Simulation summary

Crystal  Symmetry  System  Functional  Remark  Surface formation energy [J m-2]
Ni2GeSi  Pmn21  (100) surface, 8.4 Å film  SevenNet-0 (machine-learned potential)  -  1.27
SnGeO4(001) surface  P-421m  18.3-Å-thick slab  PBEsol  -  2.36
MnP-type VAs  Pnma  (001) surface, 9.4 Å film  PBE  -  1.68
PtNiGe2(100) surface  Pmn21  3.6-Å-thick slab  PBEsol  -  1.19
BaNiS2  P4/nmm  (100) surface, 6.5 Å film  rSCAN  doubtful: it includes the strain energy of another functional's geometry  0.68
NaFeF3(110) surface  Cmcm  12.1-Å-thick slab  r²SCAN+rVV10  doubtful: it includes the strain energy of another functional's geometry  0.72
ZrTa2Ga9(100) surface  C2/m  20.7-Å-thick slab  PBEsol  -  1.43
ZnSiN2  R3m  (11-20) surface, 9.2 Å film  PET-MAD-S 1.6 (machine-learned potential)  -  1.18
CdMnSSe(11-20) surface  R3m  5.7-Å-thick slab  SevenNet-l3i5 (machine-learned potential)  not the ground state  0.46
rutile VO2(100) surface  P42/mnm  4.5-Å-thick slab  PBEsol  -  0.82
Tl2VCS  P-6m2  (11-20) surface, 3.5 Å film  PBEsol  -  0.68
Ge2N2O(010) surface  Cmc21  11.7-Å-thick slab  RPBE  doubtful: it includes the strain energy of another functional's geometry  1.27
Cd2SSe(11-20) surface  P3m1  4.3-Å-thick slab  PBE  -  0.22
In2S2Se(100) surface  C2  14.8-Å-thick slab  PBEsol+D3(BJ)  doubtful: it includes the strain energy of another functional's geometry  0.66
CoNiSi4(11-20) surface  R-3m  5.6-Å-thick slab  LDA  -  1.93
GaAl2N3  Imm2  (010) surface, 4.7 Å film  PBEsol  -  2.50